Computed values

Formula & Space group & System & Functional & Remark & Result \\
\hline
AlN & - & N monovacancy adjacent to a Mg-for-Al substitution (V$_{\mathrm{N}}$–Mg$_{\mathrm{Al}}$), ground-state structure at each charge state q & DD-r²SCAN & not checked against measurements & lowest principal value of the elastic dipole (positive if it expands the crystal) (charge +2, Fermi level at the valence band top) 9.1 eV; middle principal value of the elastic dipole (positive if it expands the crystal) (charge +2, Fermi level at the valence band top) 11.8 eV; highest principal value of the elastic dipole (positive if it expands the crystal) (charge +2, Fermi level at the valence band top) 22.8 eV \\
GaAs & - & interstitial Al (Al$_{\mathrm{i}}$), lowest-energy structure on the migration pathway & PBEsol & a rival form or path lies close; the same calculation in r2SCAN missed its lab check & lowest principal value of the elastic dipole (positive if it expands the crystal) (charge +1, Fermi level at the valence band top) 7.7 eV; middle principal value of the elastic dipole (positive if it expands the crystal) (charge +1, Fermi level at the valence band top) 9.2 eV; highest principal value of the elastic dipole (positive if it expands the crystal) (charge +1, Fermi level at the valence band top) 9.2 eV \\
MnP-type NiSi & Pnma, orthorhombic & Ni monovacancy adjacent to a Nb-for-Ni substitution (V$_{\mathrm{Ni}}$–Nb$_{\mathrm{Ni}}$), lowest-energy structure on the migration pathway & RPBE & a rival form or path lies close; not checked against measurements & lowest principal value of the elastic dipole (positive if it expands the crystal) 1.9 eV; middle principal value of the elastic dipole (positive if it expands the crystal) 5.2 eV; highest principal value of the elastic dipole (positive if it expands the crystal) 9.1 eV \\
InP & - & interstitial B (B$_{\mathrm{i}}$), lowest-energy structure on the migration pathway & HSE06 & a rival form or path lies close; the same calculation in r2SCAN missed its lab check & lowest principal value of the elastic dipole (positive if it expands the crystal) (charge +1, Fermi level at the valence band top) 6.9 eV; middle principal value of the elastic dipole (positive if it expands the crystal) (charge +1, Fermi level at the valence band top) 6.9 eV; highest principal value of the elastic dipole (positive if it expands the crystal) (charge +1, Fermi level at the valence band top) 12.0 eV \\